## orthorhombic AgS2ScSe2Sn [Imma, No. 74]
r²SCAN+rVV10 results
density: 4.99 g/cm³
cohesive energy: 4.19 eV/atom

## tetragonal BCuMg14S16 [I-42m, No. 121]
r²SCANh results
volume: 21 Å³/atom

## cubic MgOsWZn [F-43m, No. 216], (331) surface plane
r2SCAN meta-GGA results
surface energy: 2.1 J/m2

## triclinic Hf7O16Sn [P1, No. 1]
r2SCAN meta-GGA results
volume: 12 Å³/atom

## PbSiO3 [P2/c], N on O's site
the study of a defect (r²SCAN, against HSE06's band edges) results
defect's formation energy in mid-gap, under the growth that favours it: 2.69 eV

## cubic CdIn4S4Se4Zn [F-43m, No. 216], (310) surface plane
r²SCAN+rVV10 results
surface energy: 0.7 J/m2

## tetragonal Hf5Te4 [I4/m, No. 87]
DFT (PBEsol) results
bulk modulus: 86 GPa

## tetragonal Cu2Si2Ti [I4/mmm, No. 139]
r2SCAN meta-GGA results
volume: 13 Å³/atom